Hf2MoPd (Fm-3m) | DFT (r2SCAN) | energy of formation -0.4 eV per atom
Y2Rh12Si7 (P-3) | DFT (r2SCAN) | absorption of a small sphere in water (400 to 700 nm) 16 μm²/μm³ | absorption of a small sphere in water (700 to 1350 nm) 4.1 μm²/μm³